Calculated properties

Q: What does MACE-MPA-0 (machine-learned potential) give for Co3FeNi3Pt (P4mm)?
A: The C44 is 130.8 GPa, the ν (Hill average) is 0.291, the longitudinal wave speed c_L in a polycrystal is 5.584 km/s, the shear sound speed (polycrystalline) is 3.030 km/s and the Debye temperature from elastic constants is 442.3 K.

Q: What does rVV10 give for CdPbSe2 (P4mm) (at 2 GPa)?
A: The volume per atom is 27.1 Å³/atom.

Q: What does DFT (PBEsol) give for N2NbZr (P4/mmm)?
A: The volume per atom is 11.1 Å³/atom.

Task: estimate the DFT-LDA result for NRu2S (Pmm2).
Answer: volume per atom 11.8 Å³/atom

Task: estimate the PET-MAD-S 1.6 (machine-learned potential) result for AsBa4BiO12Sb2 (I4/mmm).
Answer: volume per atom 14.9 Å³/atom

Q: What does GW (G₀W₀@PBE) give for CuAu-ordered GaP0.5As0.5 (+1% uniaxial strain along [001], other dimensions held)?
A: The calculated band-gap energy is 1.57 eV.
Experiment gives unstrained GaP0.5As0.5 (alloy, F-43m) a band gap of 2.05 eV.

Q: What does PET-OMat-S (machine-learned potential) give for SnV4Ge5 (Imm2)?
A: The lowest Γ-point phonon frequency excluding acoustic modes (imaginary reported as negative) is -36.97 cm-1.

Task: estimate the MACE-MPA-0 (machine-learned potential) result for ordered CdS0.75Te0.25 (P3m1).
Answer: G_H 13.13 GPa, modulus of elasticity (Hill average) 35.76 GPa, C11 59.92 GPa, C12 35.94 GPa, C13 31.28 GPa and C33 72.67 GPa